DFT results

| compound | symmetry | case | theory | remark | surface energy σ [J/m²] |
|---|---|---|---|---|---|
| calcium palladium germanide (Ca2Pd6Ge3) | No. 189 | (10-10) facet, 18.9 Å thick film | r²SCAN | - | 1.04 |
| bismuth antimonide (Bi5Sb7) | No. 8 | (010) facet, 19.9 Å thick film | r²SCAN+SOC | doubtful: it includes the strain energy of another functional's geometry | 0.47 |